crystal; space group; method; remark; total magnetic moment per atom [μ_B/atom]
CuCoO2; P63/mmc; r2SCAN+U; -; 0.0
HfMnSn₂; Cmmm; r2SCAN; -; 0.0
Li₆ScMg₆AlP₈; F4̄3m; r2SCANh; -; 0.0
Ag₄WO₅; C2/m; HSE06; -; 0.0
AgHf₂O₃(BO₃); C2/c; r2SCAN; -; 0.0
BiFe₁₀O₁₆; C2/m; r2SCAN+U; -; 1.1
CsSeO2F; Pnma; r2SCAN; -; 0.0
RbNbO3; R-3; r2SCAN; -; 0.0
K₉SrMo₅TcO₂₄; P1; HSE06; -; 0.0
GaNbWS₅; P1̄; r2SCAN+rVV10; -; 0.0
Al₄BC; P3m1; r2SCAN; -; 0.0
BaZrN₂; P4/nmm; r2SCAN; -; 0.0
Mg₄BAsSe₄; P3m1; r2SCAN+rVV10; -; 0.0
(C₂N₂)(Cl₂); R3̄m; HSE06+D3; -; 0.0
KAuO₂ (potassium aurate); Cmce; r2SCAN; -; 0.0
BiIn3Te6; P21/c; r2SCAN+rVV10; -; 0.0
Fe₂Ni₂Ir; P2₁/m; r2SCAN; the magnetic order is undecided; 1.7
CoNiB; Fmmm; r2SCAN; -; 0.0
ZnFeAl2Te6; P-1; r2SCAN+rVV10; the magnetic order is undecided; 0.0
ZnGe₃Sb₂; Pmma; r2SCAN+rVV10; -; 0.0
Mn3MoN4; P4/mmm; r2SCAN; -; 0.0
Mg₂MnAl₃; Pmna; r2SCAN; -; 0.0
MoB₂O₆; P2; r2SCAN; -; 0.0
Co₂N (dicobalt nitride); Cmmm; PBEsol; -; 0.4
Ba₃Gd₄O₉; R32; r2SCAN; the magnetic order is undecided; 0.0
HfWRu; Pmma; r2SCAN; -; 0.0
LiAlHO; Cm; r2SCAN+rVV10; -; 0.0
PrZn₃MnN₄; P4̄2m; r2SCAN; 4f moments left out; 0.4
Mg₃NiSb; P2; r2SCAN+rVV10; -; 0.0
SrSn₂Se₅; Pccn; r2SCAN; -; 0.0
Y₂Ti₃N₆; C2/m; r2SCAN; -; 0.0
SrMg₄O₅; Immm; r2SCAN; -; 0.0